Computed values

wurtzite AsB by the study of doping limits (r2SCAN+rVV10, against HSE06's band edges) -> p-type doping limit above the valence-band top -1.28 eV, n-type doping limit below the conduction-band bottom -0.04 eV
ordered Ge0.25Si0.75 (R-3m) by the study of doping limits (r2SCAN, against HSE06's band edges) -> p-type doping limit above the valence-band top -1.53 eV, n-type doping limit below the conduction-band bottom -1.20 eV